| Formula | Symmetry | System | Theory | Remark | Result |
|---|---|---|---|---|---|
| monoclinic HfO2 | P21/c | Tc on Hf's site, net spin 1 μB at charge +2 and 2 μB at charge +1 | HISS | - | generalized coordinate change ΔQ, charge states +2/+1 2.32 amu^½ Å; ΔR_max between charge states +2 and +1 0.12 Å |
| α-quartz SiO2 | P3221 | H at an interstitial site adjacent to Hf replacing Si, spin state with total moment 0 μB for defect charge +1 and 1 μB for defect charge 0 | HSE06 | one charge is never the lowest (negative U) | generalized coordinate change ΔQ, charge states +1/0 4.64 amu^½ Å; ΔR_max between charge states +1 and 0 0.33 Å |
| beta-Si3N4 | - | Rh at an interstitial site, spin state with total moment 1 μB for defect charge -2 and 0 μB for defect charge -3 | DD-r2SCAN | one charge is never the lowest (negative U); the same atoms are lower as another defect | generalized coordinate change ΔQ, charge states -2/-3 2.02 amu^½ Å; ΔR_max between charge states -2 and -3 0.27 Å |
| Si | - | substitutional Y, spin state with total moment 1 μB for defect charge 0 and 0 μB for defect charge -1 | r²SCAN | - | generalized coordinate change ΔQ, charge states 0/-1 4.77 amu^½ Å; ΔR_max between charge states 0 and -1 0.42 Å |